Computed values

anatase hafnium dioxide, Pd dopant on a Hf site (PdHf), site fraction 1/10
functional: HSE06@PBE
remark: doubtful
computed width of the largest electronic gap close to EF: 3.338 eV
observed: undoped HfO2 (monoclinic, P21/c): band gap 5.7 eV

NbTaC2 (1 0 0) (C2/m, monoclinic), 11.1 Å thick film
functional: PBEsol
density of states N(E) averaged over approximately EF ± 0.2 eV: 0.294 states/eV per atom

WTiN (P3m1, trigonal)
functional: PBEsol
density of states N(E) averaged over approximately EF ± 0.2 eV: 0.424 states/eV per atom
average vF: 5.246 10⁵ m/s

TiFeLiO4 (C2, monoclinic)
functional: PBE0
computed width of the largest electronic gap close to EF: 3.923 eV
computed energy of the lowest unoccupied state relative to the highest occupied state: 3.923 eV
largest local magnetic moment (spin contribution): 4.133 Bohr magnetons

Cr2WSi6 (C222, orthorhombic)
functional: PET-OMat-S (machine-learned potential)
average volume per atom: 12.5 Å^3/atom

ZrHfSi2 (0 1 0) (Pmc21, orthorhombic), 15.9 Å thick film
functional: PBE
mean nearest-neighbour distance: 2.583 Å
z_max − z_min of the slab's atomic positions: 14.80 Å
minimum atomic pair distance r_min: 2.425 Å

trigonal LN
functional: PBEsol
lattice parameter a: 5.133 Å
c: 13.81 Å
theoretical density: 4.674 g/cc
mean nearest-neighbour distance: 1.917 Å
avg. distance from Li to its 6 NNs: 2.144 Å
observed: a = 5.148, c = 13.863 Å (single crystal, congruent composition), density 4.64 g/cm³ (298 K)

baddeleyite-type NbNO (0 0 1), 7.7 Å thick film
functional: LDA
remark: doubtful: it includes the strain energy of another functional's geometry
E_surf: 2.09 J m-2

Hf4AuCu (C2/m), (100) surface, 5.7 Å film
functional: PET-OMAD-S (machine-learned potential)
E_surf: 2.50 J m-2

ZrGe2SiO8 (Pmmm, orthorhombic)
functional: r2SCAN
formation energy: -2.36 eV/atom

SnTiSr2O6 (I4/m, tetragonal)
functional: PBEsol
average volume per atom: 12.5 Å^3/atom

GeSi9 (R3m), neutral Si vacancy (site 6 of 9), 40-atom cell
functional: GFN1-xTB (tight binding)
computed energy of the lowest unoccupied state relative to the highest occupied state: 0.000 eV

Mo2Te3S (Cm, monoclinic), ultrathin sheet, 2L
functional: HSE06@PBE
computed smallest valence-to-conduction band gap at the same k-point: 1.184 eV

SiC3 (R3m), (11-20) surface, 8.5 Å film
functional: PBEsol
workfunction: 4.96 eV

MoW3S4Te2Se2 (Pm, monoclinic)
functional: rev-vdW-DF2
remark: doubtful
electron effective mass m*: 0.53 m_0

CoTiSi (1 0 0) (Pnma, orthorhombic), 12.1 Å thick film
functional: r2SCAN
density of states N(E) averaged over approximately EF ± 0.2 eV: 0.828 states/eV per atom